Simulation summary

LiTa₂C₃ in C2/m, No. 12 by DFT (r2SCAN) -> computed band gap 0.0 eV
RbLiPt in P6₃/mmc, No. 194 by hybrid DFT (HSE06) -> computed band gap 0.8 eV
Sc₂ZrCl₄ in C2/m, No. 12 by DFT (r2SCAN) -> computed band gap 0.3 eV
Sr₃Mn₂Sb₂Te₂ in P3̄m1, No. 164 by hybrid DFT (HSE06) -> computed band gap 1.2 eV